| compound | symmetry | system | method | remark | result |
|---|---|---|---|---|---|
| Ca6SiGeN2 | Fm-3m | - | r2SCAN | - | formation energy -0.81 eV/atom |
| Zn2CdSe3 | P6_3mc, #186 | neutral vacancy on the Zn sublattice (site 2 of 2), 48-atom supercell, referenced to the pure elements | PET-OMAD-S+D3(BJ) (machine-learned potential) | - | ΔEf 2.88 eV |
| Ca6AsNSb2 | Fm-3m, #225 | - | WC | - | conduction-band effective mass 0.21 mₑ |
| NiPd2Co | Pmmm, #47 | - | PET-OMat-S (machine-learned potential) | without LO-TO splitting | top zone-centre optical mode 227 cm-1 |
| W4Se7Te | P3m1, #156 | neutral native Te interstitial, 36-atom supercell, referenced to the pure elements | PBE+D3(BJ) | - | ΔEf 2.93 eV |
| ZnMgO2 | Pmc2_1, #26 | (010) facet, 16.8-Å-thick slab | PBEsol | - | γ_surf 1.32 J m⁻² |
| HgCd2S2Se | Cm, #8 | (010) facet, 8.3-Å-thick slab | r2SCAN | - | electron affinity 4.45 eV |
| SnSi5 | P3m1 | (11-20) surface, 5.9 Å film, hydrogen-capped | HSEsol | - | calculated minimum direct band gap 2.071 eV |
| HfRu | - | (110) film, about 11 Å thick, with Li for the outermost Hf | PBEsol | - | avg. NN distance rNN 2.644 Å |
| SnTi2O6 | C222, #21 | - | HSE06 | - | calculated bandgap energy 5.21 eV |
| Ti | Cmmm | Hf substituting for Ti (14-fold site), under +3% of biaxial strain in the (10-10) plane, 1 in 36 | PET-MAD-S 1.6 (machine-learned potential) | - | substitution energy 0.02 eV |
| Na2KAsO4 | I-42m, #121 | (100) facet, 11.5-Å-thick slab | PBEsol | - | ionisation energy 6.25 eV |
| Zr5Al2C3 | C2/m | - | r2SCAN | - | near-Fermi-level density of states (DOS, window half-width ≈ 0.4 eV) 0.307 states/eV per atom |
| TlRbO | P4/nmm, #129 | Cl-on-O substitution, 1 of 8 replaced | rSCAN | doubtful: the moment doesn't fit the electron count, so bands are partly filled on this k-mesh | total spin magnetic moment of the cell 0.527 μB; largest local magnetic moment (spin contribution) 0.036 μB |
| CuNaSe | P4/nmm, #129 | (100) facet, 10.1-Å-thick slab | PBE+D4 | - | electron affinity 3.48 eV |
| thallium gallium telluride | I4/mcm, #140 | (100) facet, 12.5-Å-thick slab | r2SCAN | - | ionisation energy 5.59 eV |